compound, symmetry, case, method, remark, result, experiment
zinc-blende aluminum nitride, -, "manganese substituting for aluminum (MnAl), substituted fraction x = 1/27", HSE06, "doubtful: differences from other cells or methods may come from unequal k-meshes, smearings or other settings", calculated maximum gap around the Fermi energy 1.752 eV; calculated E_LUMO − E_HOMO 0.802 eV, "undoped AlN (zincblende, F-43m): band gap 5.34 eV"
orthorhombic LiHTe, "Pmc2_1, orthorhombic", "(110) slab, slab thickness = 11.2 Å", LDA, -, calculated direct band gap 1.972 eV, -
orthorhombic Sr2CaIr intermetallic, "Pnma, orthorhombic", "(010) slab, slab thickness = 14.5 Å", r2SCAN, -, surface energy 0.43 J/m2, -
rhombohedral CaPS3, "R-3, rhombohedral", "neutral phosphorus on the sulfur site (PS), 40-atom supercell, elemental reference states", LDA, doubtful: it includes the strain energy of another functional's geometry, E_form 2.72 eV, -
monoclinic iron cobalt boride (Fe3CoB4), "Cm, monoclinic", -, r2SCAN, doubtful: it relaxed to a cell whose proportions differ from the given one's by over 8%, electronic DOS in a window of about ±0.4 eV centered on the Fermi energy 0.493 states/eV per atom; spin polarisation in the vicinity of the Fermi level -44.21 %; G_VRH 163.8 GPa; Hill Young's modulus EH 407.6 GPa; largest normal-mode wavenumber at the simulation cell's Brillouin-zone center 795.8 cm-1; maximum spin magnetic moment on a single atom 2.216 μB, -
hexagonal niobium copper selenide (NbCuSe2), "P6_3mc, hexagonal", -, HSE06, -, electronic DOS in a window of about ±0.4 eV centered on the Fermi energy 0.033 states/eV per atom, -
monoclinic Cs2AsP2, "C2/m, monoclinic", -, PBEsol+D3(BJ), -, hole conductivity effective mass (directional harmonic mean) 0.579 m0, -
monoclinic AgOF, "C2/m, monoclinic", "(010) slab, slab thickness = 7.2 Å", r2SCAN, -, average nearest-neighbor distance 1.883 Å; height difference between the highest and lowest nuclei in the film 4.888 Å; minimum distance between any two atoms 1.265 Å, -